r2SCAN gives Mn₂Co₃Si (P3̄m1) a misfit strain for the best simple symmetry-preserving match to Ni(111) of 7.3 %.